Computed values

Within MACE-MPA-0 (machine-learned potential), the Va(Se) (q = 0) defect (next to 2 Hf and 1 Ta) in a sheet of HfSe8Ta2Zr (36-atom cell, from the pure elements) is found to have a formation energy of 2.57 eV.